Simulation summary

[harmonic transition-state theory on optB88-vdW//rev-vdW-DF2] SiH2OC(CF3)(CHC(CF3)(O))_ad → hfac_ad + SiH2_ad at the iridium (211) surface, hfac: hexafluoroacetylacetonate (remark: the same calculation in rev-vdW-DF2 missed its lab check on barriers; a pose with a barely broken bond is lower): log10(kf/s⁻¹) at 200 °C = 1.4, log10(kf/s⁻¹) at 300 °C = 3.5, log10(kf/s⁻¹) at 400 °C = 4.9
[harmonic transition-state theory on optB88-vdW//rev-vdW-DF2] the reaction TaF2* + H* → TaF* + HF* on Si-terminated TaSi2(10-12) (remark: the same calculation in rev-vdW-DF2 missed its lab check on barriers; the saddle is only one stage's, and another may be higher; DFT didn't follow the whole path): log₁₀(k1/s⁻¹), forward step, per site with θ = 1 for each adsorbed reactant, T = 200 °C = -3.0, log₁₀(k1/s⁻¹), forward step, per site with θ = 1 for each adsorbed reactant, T = 300 °C = -0.2, log₁₀(k1/s⁻¹), forward step, per site with θ = 1 for each adsorbed reactant, T = 400 °C = 1.8, log10 of the backward rate constant in site⁻¹ s⁻¹ at 300 °C and unit coverages = 9.8
[harmonic transition-state theory on RPBE//rev-vdW-DF2] conversion of adsorbed CH3N(CH2)CH3 and adsorbed oxygen into adsorbed CH3N(CH2)CH2 and adsorbed OH on Mo(110): log₁₀(k1/s⁻¹), forward step, per site with θ = 1 for each adsorbed reactant, T = 200 °C = -1.7, log₁₀(k1/s⁻¹), forward step, per site with θ = 1 for each adsorbed reactant, T = 300 °C = 0.8, log₁₀(k1/s⁻¹), forward step, per site with θ = 1 for each adsorbed reactant, T = 400 °C = 2.5, log10 of the backward rate constant in site⁻¹ s⁻¹ at 300 °C and unit coverages = 7.2
[harmonic transition-state theory on RPBE//rev-vdW-DF2] the reaction HF* → F* + H* on Si/Ti-terminated Ti5Si3(0001) (remark: the program warned about an electronic state): log10(kf/s⁻¹) at 200 °C = 13.0, log10(kf/s⁻¹) at 300 °C = 12.9, log10(kf/s⁻¹) at 400 °C = 12.9, log10 of the probability of reaction per surface impingement from the gas at 300 °C = -0.2
[harmonic transition-state theory on r²SCAN+rVV10//rev-vdW-DF2] the reaction Ru(PhEt)* + O* → Ru(cyclo[C(CHCH3)CHCHCHCHCH])* + OH* on Ru(0001), PhEt: ethylbenzene (remark: the same calculation in rev-vdW-DF2 missed its lab check on barriers; the barrier may be too low, as DFT didn't follow the whole path): log₁₀(k1/s⁻¹), forward step, per site with θ = 1 for each adsorbed reactant, T = 200 °C = -2.3, log₁₀(k1/s⁻¹), forward step, per site with θ = 1 for each adsorbed reactant, T = 300 °C = 0.4, log₁₀(k1/s⁻¹), forward step, per site with θ = 1 for each adsorbed reactant, T = 400 °C = 2.2, log10 of the backward rate constant in site⁻¹ s⁻¹ at 300 °C and unit coverages = 0.6
[harmonic transition-state theory on RPBE//rev-vdW-DF2] SiH2CH3(ads) → SiHCH3(ads) + H(ads) on Ni-terminated δ-Ni2Si(100) (axes b < a < c): log10(kf/s⁻¹) at 200 °C = 10.1, log10(kf/s⁻¹) at 300 °C = 10.7, log10(kf/s⁻¹) at 400 °C = 11.1, log10 of the backward rate constant in site⁻¹ s⁻¹ at 300 °C and unit coverages = 13.0
[harmonic transition-state theory on optB88-vdW//rev-vdW-DF2] elementary step CH2CH* → CH2* + CH* on NiAl(110) with mixed Al/Ni termination (remark: the same calculation in rev-vdW-DF2 missed its lab check on barriers): log10(kf/s⁻¹) at 200 °C = 1.1, log10(kf/s⁻¹) at 300 °C = 3.2, log10(kf/s⁻¹) at 400 °C = 4.7, log10 of the backward rate constant in site⁻¹ s⁻¹ at 300 °C and unit coverages = 6.9
[harmonic transition-state theory on RPBE//rev-vdW-DF2] reaction H2* + I* → HI* + H* on Si-terminated Mo3Si(110): log₁₀(k1/s⁻¹), forward step, per site with θ = 1 for each adsorbed reactant, T = 200 °C = 1.0, log₁₀(k1/s⁻¹), forward step, per site with θ = 1 for each adsorbed reactant, T = 300 °C = 3.1, log₁₀(k1/s⁻¹), forward step, per site with θ = 1 for each adsorbed reactant, T = 400 °C = 4.7, log10 of the backward rate constant in site⁻¹ s⁻¹ at 300 °C and unit coverages = 13.1
[harmonic transition-state theory on optB88-vdW//rev-vdW-DF2] the reaction Co(iPr-amd)* → Co(CH3CH(CH2)NC(CH3)NCH(CH3)CH3)* + H* on Co/Si-terminated CoSi(100), iPr-amd: N,N'-diisopropylacetamidinate (remark: the same calculation in rev-vdW-DF2 missed its lab check on barriers): log10(kf/s⁻¹) at 200 °C = 3.3, log10(kf/s⁻¹) at 300 °C = 5.1, log10(kf/s⁻¹) at 400 °C = 6.4, log10 of the backward rate constant in site⁻¹ s⁻¹ at 300 °C and unit coverages = 4.9
[harmonic transition-state theory on RPBE//rev-vdW-DF2] reaction H2O* + O* → 2 OH* on Al-terminated γ-TiAl(110): log₁₀(k1/s⁻¹), forward step, per site with θ = 1 for each adsorbed reactant, T = 200 °C = 11.7, log₁₀(k1/s⁻¹), forward step, per site with θ = 1 for each adsorbed reactant, T = 300 °C = 11.6, log₁₀(k1/s⁻¹), forward step, per site with θ = 1 for each adsorbed reactant, T = 400 °C = 11.5, log10 of the backward rate constant in site⁻¹ s⁻¹ at 300 °C and unit coverages = 12.8
[harmonic transition-state theory on r²SCAN+rVV10//rev-vdW-DF2] surface reaction IrH(CO)3* + H* ⟶ Ir(CO)3* + H2* on the Al/Ir-terminated IrAl(110) slab (remark: the same calculation in rev-vdW-DF2 missed its lab check on barriers; only an estimate, as no saddle converged): log₁₀(k1/s⁻¹), forward step, per site with θ = 1 for each adsorbed reactant, T = 200 °C = -2.6, log₁₀(k1/s⁻¹), forward step, per site with θ = 1 for each adsorbed reactant, T = 300 °C = 0.1, log₁₀(k1/s⁻¹), forward step, per site with θ = 1 for each adsorbed reactant, T = 400 °C = 1.9, log10 of the backward rate constant in site⁻¹ s⁻¹ at 300 °C and unit coverages = 4.8
[harmonic transition-state theory on rev-vdW-DF2] decomposition of adsorbed Ta(NH3)Br4 to adsorbed Ta(NH2)Br4 and adsorbed H on the nitrogen-terminated (10-11) face of ε-TaN (remark: this method missed its lab check on barriers; a reactant or product has no intact minimum): log10(kf/s⁻¹) at 200 °C = 2.3, log10(kf/s⁻¹) at 300 °C = 4.1, log10(kf/s⁻¹) at 400 °C = 5.4
[harmonic transition-state theory on RPBE//rev-vdW-DF2] surface decomposition of NH2* to NH* + H* on the Al termination of θ-CuAl2(001): log10(kf/s⁻¹) at 200 °C = 1.7, log10(kf/s⁻¹) at 300 °C = 3.8, log10(kf/s⁻¹) at 400 °C = 5.2, log10 of the backward rate constant in site⁻¹ s⁻¹ at 300 °C and unit coverages = 1.1
[harmonic transition-state theory on RPBE//rev-vdW-DF2] the reaction Rh(acac)3* → Rh(CH3C(O)CHC(CH2)O)(acac)2* + H* on Rh(111) precovered with 10.2 Si per nm², 1.57 nm² cell, acac: acetylacetonate (remark: the barrier may be too high, as the path starts above the reactants' lowest state; the surface itself rearranges; may be too fast, as any rise to the separated fragments isn't counted; the reactant is unbound in this method, so this means little): log10(kf/s⁻¹) at 200 °C = -5.3, log10(kf/s⁻¹) at 300 °C = -2.4, log10(kf/s⁻¹) at 400 °C = -0.3
[harmonic transition-state theory on optB88-vdW//rev-vdW-DF2] elementary step CH3CH(CH3)O* → CH3C(CH3)O* + H* over the silicon-terminated (021) facet of C49-phase TiSi2 (axis convention a < c < b) (remark: the same calculation in rev-vdW-DF2 missed its lab check on barriers): log10(kf/s⁻¹) at 200 °C = -2.4, log10(kf/s⁻¹) at 300 °C = 0.3, log10(kf/s⁻¹) at 400 °C = 2.3
[harmonic transition-state theory on optB88-vdW//rev-vdW-DF2] formation of MoO(OH)Cl* and Cl* from MoO(OH)Cl2* on the Mo/N-terminated β-Mo2N(001) slab (remark: the same calculation in rev-vdW-DF2 missed its lab check on barriers): log10(kf/s⁻¹) at 200 °C = 7.7, log10(kf/s⁻¹) at 300 °C = 8.7, log10(kf/s⁻¹) at 400 °C = 9.4, log10 of the backward rate constant in site⁻¹ s⁻¹ at 300 °C and unit coverages = 8.9
[harmonic transition-state theory on rev-vdW-DF2] reaction Sc(Me-amd)(Cp)* → Sc(Cp)* + Me-amd* on Al/Sc-terminated Al3Sc(111), Me-amd: N,N'-dimethylacetamidinate (remark: this method missed its lab check on barriers; no saddle, and the path may rise further): log10(kf/s⁻¹) at 200 °C = 5.1, log10(kf/s⁻¹) at 300 °C = 6.3, log10(kf/s⁻¹) at 400 °C = 7.1, log10 of the backward rate constant in site⁻¹ s⁻¹ at 300 °C and unit coverages = 12.0
[harmonic transition-state theory on RPBE//rev-vdW-DF2] scission of SiH3CH3* into SiH2CH3* and H* on the (011) face of IrSi terminated by Si (axes b < a < c) (remark: the saddle has no imaginary mode on a rigid slab; it probably has a faster way to split; the saddle is mainly another motion than the bond's breaking; the reactant is unbound in this method, so this means little): log10(kf/s⁻¹) at 200 °C = 11.3, log10(kf/s⁻¹) at 300 °C = 11.5, log10(kf/s⁻¹) at 400 °C = 11.6
[harmonic transition-state theory on optB88-vdW//rev-vdW-DF2] CO* dissociation to C* and O* on the Al/Co termination of CoAl(110) (remark: the same calculation in rev-vdW-DF2 missed its lab check on barriers): log10(kf/s⁻¹) at 200 °C = -8.1, log10(kf/s⁻¹) at 300 °C = -4.6, log10(kf/s⁻¹) at 400 °C = -2.2, log10 of the backward rate constant in site⁻¹ s⁻¹ at 300 °C and unit coverages = -0.5, log10 of the probability of reaction per surface impingement from the gas at 300 °C = -1.5
[harmonic transition-state theory on RPBE//rev-vdW-DF2] the reaction WBr5* → WBr4* + Br* on Si-terminated tetragonal WSi2(112) (remark: the barrier may be too low, as DFT didn't follow the whole path): log10(kf/s⁻¹) at 200 °C = 13.0, log10(kf/s⁻¹) at 300 °C = 12.9, log10(kf/s⁻¹) at 400 °C = 12.9, log10 of the probability of reaction per surface impingement from the gas at 300 °C = 0.0
[harmonic transition-state theory on r²SCAN+rVV10//rev-vdW-DF2] the reaction CH3Cl* → CH3* + Cl* on Al/Rh-terminated RhAl(110) (remark: the same calculation in rev-vdW-DF2 missed its lab check on barriers): log10(kf/s⁻¹) at 200 °C = 7.0, log10(kf/s⁻¹) at 300 °C = 8.2, log10(kf/s⁻¹) at 400 °C = 9.0, log10 of the backward rate constant in site⁻¹ s⁻¹ at 300 °C and unit coverages = -3.2, log10 of the probability of reaction per surface impingement from the gas at 300 °C = -2.0
[harmonic transition-state theory on optB88-vdW//rev-vdW-DF2] Ta(CH3CH(CH2)CH3)F4* → TaF4* + CH3CH(CH2)CH3* on the Al-terminated Al3Ta(110) surface (remark: the same calculation in rev-vdW-DF2 missed its lab check on barriers; the barrier may be too low, as DFT didn't follow the whole path): log10(kf/s⁻¹) at 200 °C = 7.4, log10(kf/s⁻¹) at 300 °C = 8.3, log10(kf/s⁻¹) at 400 °C = 9.0, log10 of the backward rate constant in site⁻¹ s⁻¹ at 300 °C and unit coverages = 5.4
[harmonic transition-state theory on optB88-vdW//rev-vdW-DF2] reaction RuCp2* → Ru(cyclo[CCHCHCHCH])(Cp)* + H* on Al-terminated RuAl(100) precovered with 22.3 Ru per nm², in-plane cell area 1.61 nm² (remark: the same calculation in rev-vdW-DF2 missed its lab check on clean surfaces' barriers; it may split as it lands; the barrier may be far too high, as the path may not begin at the reactant's lowest pose; the program warned about an electronic state; the search may have missed a lower arrangement of the layer; may be too fast, as any rise to the separated fragments isn't counted): log10(kf/s⁻¹) at 200 °C = -0.6, log10(kf/s⁻¹) at 300 °C = 1.7, log10(kf/s⁻¹) at 400 °C = 3.4
[harmonic transition-state theory on rev-vdW-DF2] the reaction CHC* → C2* + H* on Hf/N-terminated HfN(100) (remark: this method missed its lab check on barriers; the program warned about an electronic state): log10(kf/s⁻¹) at 200 °C = -2.0, log10(kf/s⁻¹) at 300 °C = 0.6, log10(kf/s⁻¹) at 400 °C = 2.5, log10 of the backward rate constant in site⁻¹ s⁻¹ at 300 °C and unit coverages = 3.2
[harmonic transition-state theory on rev-vdW-DF2] NiCl2* + SiI3* → NiCl* + SiClI3* step on the (111) surface of NiSi2 with Si termination (remark: this method missed its lab check on barriers; only an estimate, as no saddle converged): log₁₀(k1/s⁻¹), forward step, per site with θ = 1 for each adsorbed reactant, T = 200 °C = 8.7, log₁₀(k1/s⁻¹), forward step, per site with θ = 1 for each adsorbed reactant, T = 300 °C = 9.4, log₁₀(k1/s⁻¹), forward step, per site with θ = 1 for each adsorbed reactant, T = 400 °C = 9.9, log10 of the backward rate constant in site⁻¹ s⁻¹ at 300 °C and unit coverages = 13.1
[harmonic transition-state theory on RPBE//rev-vdW-DF2] CNH* → NH* + C* on Co(0001): log10(kf/s⁻¹) at 200 °C = -4.9, log10(kf/s⁻¹) at 300 °C = -2.0, log10(kf/s⁻¹) at 400 °C = 0.0, log10 of the backward rate constant in site⁻¹ s⁻¹ at 300 °C and unit coverages = 1.2
[harmonic transition-state theory on RPBE//rev-vdW-DF2] Ti(CH3)2(ads) → Ti(CH2)(CH3)(ads) + H(ads) on TiN(100) with mixed N/Ti termination (remark: the barrier may be too low, as DFT didn't follow the whole path): log10(kf/s⁻¹) at 200 °C = 4.0, log10(kf/s⁻¹) at 300 °C = 5.6, log10(kf/s⁻¹) at 400 °C = 6.8
[harmonic transition-state theory on optB88-vdW//rev-vdW-DF2] CH3C(CH2)CCH(a) → CH2C(CH2)CCH(a) + H(a) on the (110) face of CsCl-prototype RuSi terminated by both Ru and Si (remark: the same calculation in rev-vdW-DF2 missed its lab check on barriers): log10(kf/s⁻¹) at 200 °C = 0.8, log10(kf/s⁻¹) at 300 °C = 2.9, log10(kf/s⁻¹) at 400 °C = 4.5, log10 of the backward rate constant in site⁻¹ s⁻¹ at 300 °C and unit coverages = 8.0, log10 of the probability of reaction per surface impingement from the gas at 300 °C = 0.0
[harmonic transition-state theory on rev-vdW-DF2] dissociation of adsorbed CH3CH into CH3C* and H* on Si-terminated t-MoSi2(112) (tetragonal) (remark: this method missed its lab check on barriers): log10(kf/s⁻¹) at 200 °C = 6.4, log10(kf/s⁻¹) at 300 °C = 7.6, log10(kf/s⁻¹) at 400 °C = 8.4, log10 of the backward rate constant in site⁻¹ s⁻¹ at 300 °C and unit coverages = 4.2